DFT (r2SCAN) run on Hf2Nb2Rh (I4/mmm, #139), isolated Li impurity finished: ΔH_sol(Li on Hf site) = 1.66 eV, solution energy of Li on the Hf site at saturation = 1.66 eV, change in supercell volume on replacing one hafnium atom with lithium = -3.7 Å^3